Computed values

We ran rev-vdW-DF2 on the reaction SiH4* + Cl* → SiH3* + HCl* on Si-terminated IrSi(011) (axes b < a < c) precovered with 8.9 Cl per nm² (1.57 nm² cell) (remark: DFT didn't follow the whole path) and found that its silicon-hydrogen distance in the activated complex (bond being broken) is 2.15 Å, its hydrogen-chlorine distance in the activated complex (bond being formed) is 1.43 Å, its absolute value of the transition-state imaginary frequency, frozen slab is 422 cm-1 and its net Bader charge of the adsorbate at the transition state is 0.49 e.